1. Ti5NbZn2 (space group I4/mmm): r²SCAN average Bader volume per Ti atom 13.4 Å^3, average Bader volume per Nb atom 24.8 Å^3, average Bader volume per Zn atom 20.0 Å^3
2. triclinic C24H20FeN10O2 (space group #2): r2SCAN+rVV10 Fe 3d electron count per atom (filled states) 6.1, iron 3d band centre (filled states only, valence band top at zero) -3.35 eV, C 2p electron count per atom (filled states) 2.4, carbon 2p band centre (filled states only, valence band top at zero) -6.38 eV, O 2p electron count per atom (filled states) 5.1, oxygen 2p band centre (filled states only, valence band top at zero) -6.33 eV